Computed values

With DFT (PBEsol), we obtain for the (0 1 0) face of ZrTiSi2 in No. 26 (10.3 Å thick film) a work function φ of 3.80 eV.